According to r2SCAN, Ga₃Al₅Cd₆Pt₂Sr₄ in Fmm2 (remark: doubtful) has an energy of mixing from Sr2PtCd3Ga4 and Sr2PtCd3Al4 in the P-4m2 structure of -4.342 meV/atom.